Crystal; Theory; Sheet resistance [Ω/sq]; Active dopant at the surface [10¹⁹ cm⁻³]
20 nm P-doped Si layer (1×10²¹ cm⁻³) on a substrate doped with B (1×10¹⁸ cm⁻³) after annealing at 1250 °C for 0.0031 s; our DFT code (PBEsol); 203; 42.6
10 nm of Si with 4×10²⁰ cm⁻³ As on 1×10¹⁸ cm⁻³ B, after 0.002 s at 1250 °C with 4 times the interstitials; our DFT code (PBEsol); 524; 26.3
sample of Si with an initial P concentration of 4.6×10²⁰ cm⁻³ in the top 40 nm and a background In concentration of 1×10¹⁸ cm⁻³, held at 1160 °C for 0.0013 seconds; VASP (r2SCAN) with the Fermi model; 138; 25.5
sample of Si with an initial P concentration of 2×10²⁰ cm⁻³ in the top 32 nm and a background Ga concentration of 3×10¹⁸ cm⁻³, held at 1150 °C for 0.05 seconds; VASP (LDA); 197; 19.4